Sr2Mg2Au in C2/c by r²SCAN => interband ε2 (3 eV) 4.5, interband ε2 (5 eV) 3.1
BaMg2Ag in Cmcm by r²SCAN => interband ε2 (0.5 eV) 64, interband ε2 (0.75 eV) 44, interband ε2 (1 eV) 30, interband ε2 (1.25 eV) 21, interband ε2 (1.5 eV) 15, interband ε2 (2 eV) 16